Calculated properties

When a (001)-oriented surface of cubic AuZn (No. 198) (d_slab = 7.5 Å) is calculated with HSE06 hybrid DFT, the work function is 4.7 eV.
We ran MACE-MPA-0 (machine-learned potential) on tetragonal LaCu2O4 (No. 88) and found that its shear modulus (VRH average) is 45.19 GPa, its isotropic Young's modulus in the Voigt–Reuss–Hill (VRH) scheme is 122.0 GPa, its stiffness matrix element C11 is 176.6 GPa, its stiffness matrix element C12 is 98.35 GPa, its stiffness matrix element C13 is 100.4 GPa and its stiffness matrix element C33 is 304.0 GPa.
When a (10-11)-oriented surface of AlB2-type TiB2 (d_slab = 10.1 Å) is calculated with SevenNet-0 (machine-learned potential), the specific surface energy is 2.6 J m⁻².
We ran PET-MAD-S 1.6 (machine-learned potential) on monoclinic As2Sb2TeSe2 (No. 6) (remark: doubtful: it includes the strain energy of another functional's geometry) and found that its ΔE_f is -0.1 eV per atom.
When tin on the vanadium site (Sn_V) (site 2 of 3) in monoclinic V5Mn6Ga (No. 12) (1 in every 10 substituted) is calculated with DFT (PBEsol) (remark: doubtful: it relaxed to a cell whose proportions differ from the given one's by over 8%), the energy of substitution is 1.5 eV.
When indium on the gallium site (InGa) in monoclinic Mn3Ga (No. 11) (1 in every 8 substituted) is calculated with DFT (PBEsol) (remark: doubtful), the density of states within about 0.4 eV of the Fermi energy is 1.023 states/eV per atom, the degree of spin polarisation around E_F is -0.40 %, the net spin magnetization integrated over the cell is 9.838 Bohr magnetons and the largest single-site spin moment (m_max) is 2.376 Bohr magnetons.
When niobium on the gallium site (NbGa) in alpha-Ga2O3 (No. 167) (1 in every 16 substituted) is calculated with rev-vdW-DF2 (remark: doubtful: it includes the strain energy of another functional's geometry), the energy of substitution is 0.8 eV.
We ran SOGGA on a (001)-oriented surface of monoclinic Mg5In2Sn2 (No. 12) (d_slab = 12.4 Å) and found that its work function is 3.7 eV.
We ran r2SCAN meta-GGA on a neutral missing tungsten atom (VW) in a sheet of NbWS2Te2 (36-atom supercell) (remark: doubtful) and found that its work function is 5.1 eV.
When a neutral missing tin atom (VSn) (site 2 of 3) in tetragonal La2Pd3InSn4 (No. 115) (30-site supercell, all Δμ = 0 relative to the elemental phases) is calculated with BEEF-vdW (remark: doubtful: it includes the strain energy of another functional's geometry), the defect formation enthalpy ΔH_f is 1.4 eV.
We ran r2SCAN meta-GGA on a neutral nickel-on-chromium antisite defect (NiCr) in tetragonal CrNi9Cu2 (No. 123) (48-atom supercell) and found that its density of states within about 0.4 eV of the Fermi energy is 1.070 states/eV per atom, its degree of spin polarisation around E_F is -42.83 % and its largest single-site spin moment (m_max) is 2.410 Bohr magnetons.
We ran vdW-DF2 on a neutral hydrogen interstitial defect (H_i) in trigonal MgCdZn4S6 (No. 156) (36-atom supercell) (remark: doubtful: the moment doesn't fit the electron count, so bands are partly filled on this k-mesh) and found that its net spin magnetization integrated over the cell is 0.875 Bohr magnetons and its largest single-site spin moment (m_max) is 0.284 Bohr magnetons.
When scandium on the zirconium site (ScZr) (3-fold site) in Zr3AlC2 MAX phase (with 4.17% scandium) is calculated with DFT-LDA, the density of states within about 0.4 eV of the Fermi energy is 0.336 states/eV per atom.
When a neutral missing tungsten atom (VW) (site 2 of 3) in tetragonal HfW3N2 (No. 99) (24-site supercell, all Δμ = 0 relative to the elemental phases) is calculated with HSE06 hybrid DFT (remark: doubtful: it includes the strain energy of another functional's geometry), the defect formation enthalpy ΔH_f is 2.8 eV.
We ran HSE06 hybrid DFT on a (010)-oriented surface of monoclinic LiLa2NbO6 (No. 14) (d_slab = 8.6 Å) and found that its computed bandgap is 4.8 eV.
We ran HSE06 hybrid DFT on CsClF6 (R-3) and found that its mean atomic volume is 19 Å³/atom.
When a neutral V-on-Mo antisite in V2MoAu (P4/mmm) (32-atom cell) is calculated with DFT (PBEsol), the density of states within about 0.4 eV of the Fermi energy is 1.076 states/eV per atom.
When Fe substituting for Ir (next to 12 Ir) in Ir3Co (P-6m2) (1 in 27) is calculated with r2SCAN meta-GGA, the energy of substitution is -0.6 eV.
When a neutral missing oxygen atom (VO) in orthorhombic Ba4GaO (No. 31) (24-site supercell, all Δμ = 0 relative to the elemental phases) is calculated with DFT (PBEsol), the defect formation enthalpy ΔH_f is 5.2 eV.
When trigonal TiTa2Mo6 (No. 162) is calculated with TM, the mean atomic volume is 16 Å³/atom.
We ran r2SCAN meta-GGA on triclinic Hf2NiP (No. 2) and found that its lattice parameter along the a axis is 3.573 angstrom, its b-axis lattice constant is 5.157 angstrom and its lattice constant c is 7.405 angstrom.
When triclinic In3GaAl2As2Sb4 (No. 1) is calculated with r2SCAN meta-GGA, the harmonic mean of the directional hole effective masses is 0.102 m₀, the median energy of optical transitions is 3.540 eV and the Ga2AlAsSb2–In2AlAsSb2 mixing energy (Cm endmembers as reference) is 0.286 meV atom⁻¹.
We ran HISS on the (10-11) surface of Ir3Sn4 (R-3m) (7.1 Å film) (remark: doubtful) and found that its density of states within about 0.2 eV of the Fermi energy is 0.335 states/eV per atom.
When iodine on the selenium site (ISe) in monoclinic Cu2HgGeS3Se (No. 8) (1 in every 4 substituted) is calculated with r2SCAN meta-GGA (remark: doubtful), the energy of substitution is 1.2 eV.